Computed values

[r2SCAN+rVV10] a-Y2Si2O7, one triplet O2 molecule, saddle-point configuration at the limiting constriction of one cell, centered 1.76 Å from the nearest atom of the unperturbed glass matrix, minimum contact distance 2.29 Å (O to O) (remark: a learned potential made the glass; the search can miss sites where the gas takes an electron or reacts; what the saddle joins is unconfirmed; the top is approximate, as no saddle converged): harmonic wavenumber ν̃ of the highest-frequency guest mode in a rigid glass matrix = 1550 cm-1, ω_harm of the guest (2nd highest mode, fixed host) = 330 cm-1, 3rd highest harmonic normal-mode frequency of the gas species with the glass network fixed = 310 cm-1, harmonic vibrational frequency of the guest's 4th highest mode with the glass atoms frozen = 280 cm-1, harmonic vibrational frequency of the guest's 5th highest mode with the glass atoms frozen = 160 cm-1